Task: estimate the PET-OMat-S (machine-learned potential) result for Ba₄CaZn (P4/mmm).
Answer: arithmetic mean of the Voigt and Reuss shear moduli 6.70 GPa, isotropic Young's modulus in the Voigt–Reuss–Hill (VRH) scheme 16.70 GPa, stiffness matrix element C11 23.51 GPa, stiffness matrix element C12 2.08 GPa, stiffness matrix element C13 7.65 GPa and stiffness matrix element C33 16.58 GPa

Task: estimate the SevenNet-0 (machine-learned potential) result for Ca₄Co₄B₃C (I4mm).
Answer: arithmetic mean of the Voigt and Reuss shear moduli 24.09 GPa, isotropic Young's modulus in the Voigt–Reuss–Hill (VRH) scheme 62.85 GPa, Γ-point frequency of the computational cell's topmost phonon branch 605.5 cm-1, mixing energy relative to CaCoC and CaCoB in the P4/nmm structure 3.107 meV per atom, Poisson's ratio from the Hill-averaged bulk and shear moduli 0.304 and polycrystalline longitudinal elastic wave velocity vl 4.940 km/s

Task: estimate the PET-OMat-S (machine-learned potential) result for Pd₄Au₂Cu₅ (C2/m).
Answer: arithmetic mean of the Voigt and Reuss shear moduli 41.21 GPa, isotropic Young's modulus in the Voigt–Reuss–Hill (VRH) scheme 113.2 GPa, Poisson's ratio from the Hill-averaged bulk and shear moduli 0.373, polycrystalline longitudinal elastic wave velocity vl 4.115 km/s, speed of sound (shear waves, polycrystal) 1.852 km/s and elastic-constant Debye temperature TD 256.2 K

Task: estimate the PET-OMat-S (machine-learned potential) result for K5AuP2 (R-3m).
Answer: arithmetic mean of the Voigt and Reuss shear moduli 8.80 GPa, isotropic Young's modulus in the Voigt–Reuss–Hill (VRH) scheme 22.96 GPa, stiffness matrix element C11 35.10 GPa, stiffness matrix element C12 17.40 GPa, stiffness matrix element C13 6.19 GPa and stiffness matrix element C33 46.84 GPa

Task: estimate the PET-OMat-S (machine-learned potential) result for Sc10Bi5Sb3Te2 (Amm2).
Answer: arithmetic mean of the Voigt and Reuss shear moduli 29.56 GPa, isotropic Young's modulus in the Voigt–Reuss–Hill (VRH) scheme 76.10 GPa, Γ-point frequency of the computational cell's topmost phonon branch 198.3 cm-1, mixing energy relative to Sc₅Bi₄Te and Sc₅Sb₄Te in the I4/mmm structure 2.065 meV per atom, Poisson's ratio from the Hill-averaged bulk and shear moduli 0.287 and polycrystalline longitudinal elastic wave velocity vl 3.869 km/s

Task: estimate the PBEsol result for Fr₂GeP₂ (Ibam).
Answer: arithmetic mean of the Voigt and Reuss shear moduli 7.99 GPa, isotropic Young's modulus in the Voigt–Reuss–Hill (VRH) scheme 21.00 GPa and Poisson's ratio from the Hill-averaged bulk and shear moduli 0.313

Q: What does PET-OMat-S (machine-learned potential) give for CaAg₄P₂ (P4₂/mnm)?
A: The arithmetic mean of the Voigt and Reuss shear moduli is 27.53 GPa, the isotropic Young's modulus in the Voigt–Reuss–Hill (VRH) scheme is 73.88 GPa, the stiffness matrix element C11 is 120.2 GPa, the stiffness matrix element C12 is 59.70 GPa, the stiffness matrix element C13 is 59.98 GPa and the stiffness matrix element C33 is 102.4 GPa.

Task: estimate the GFN1-xTB (tight binding) result for zirconium(IV) sulfide (ZrS₂) (Fd3̄m).
Answer: arithmetic mean of the Voigt and Reuss shear moduli 13.73 GPa, isotropic Young's modulus in the Voigt–Reuss–Hill (VRH) scheme 35.02 GPa, stiffness matrix element C11 36.28 GPa, stiffness matrix element C12 20.87 GPa, stiffness matrix element C44 20.20 GPa and Poisson's ratio from the Hill-averaged bulk and shear moduli 0.276